Computed values

4H-SiC, Cl-vacancy pair (Cl$_\text{C}$–V$_\text{Si}$), 4H polytype, charge +2, spin 3/2, on the hexagonal site of Si and the quasi-cubic site of C, about Cs symmetry, nucleus: C with 3 Si at 1.84 to 1.85 Å, with the most spin, mean of 3 alike by DD-PBE0 on HSE06 geometries (remark: a state with opposed spins is lower; the ground state is unsure) -> A$_{iso}$(¹³C) 30.2 MHz, axial component b of the carbon-13 hyperfine tensor (A∥ = a + 2b) 21.0 MHz, local spin population from Voronoi analysis 0.736 electrons